First-principles data

| Compound | Space group | Method | Computed Eg^dir [eV] |
|---|---|---|---|
| Cs2BrClF2 | P4/mmm | HSE06 hybrid DFT | 4.28 |